First-principles data

formula & symmetry & system & method & remark & result \\
\hline
cubic zinc-blende (F-43m) Al0.75Sc0.25N with 12.5% O on the anion sublattice and compensating cation vacancies on 4.17% of cation sites & - & unstressed, disorder represented by a single Al34Sc12N42O6 quasirandom cell & DFT (LDA) & not checked against measurements & relative energy with respect to the wurtzite phase 109.4 meV per formula unit \\
Ag & Fm-3m & isolated [110] wire in vacuum, 1.51 nm in diameter,, 30 atoms/cell, 300 K, I ∥ wire axis & DFT (r2SCAN) & not checked against measurements & ballistic conductance for a Fermi level shift of -0.2 eV 21.5 G₀; ballistic conductance for a Fermi level shift of -0.1 eV 22.8 G₀; ballistic conductance for a Fermi level shift of +0.1 eV 22.0 G₀; ballistic conductance for a Fermi level shift of +0.2 eV 21.3 G₀ \\
diamond cubic Si & Fd-3m & Sb on Si's site next to interstitial Cl, net spin 1 μB at charge +1 and 0 μB at charge 0, in a metastable form at charge 0 & HISS & one charge is never the lowest (negative U); the pair isn't bound at some charges; one vibration describes it poorly; from an extrapolated curve; such barriers missed their lab check, and real ones can be far lower & classical barrier for electron capture at charge state +1 (configuration-coordinate diagram) 0.10 eV \\
Si-doped o-HfO2 (Pca2₁) at 6.25% of the cation sites, with the dopants layered in successive adjacent cation planes perpendicular to b & - & Hf30Si2O64 supercell, cell shape and volume relaxed to zero stress & DFT-PBEsol & not checked against measurements & mean electronic dielectric constant 5.04 \\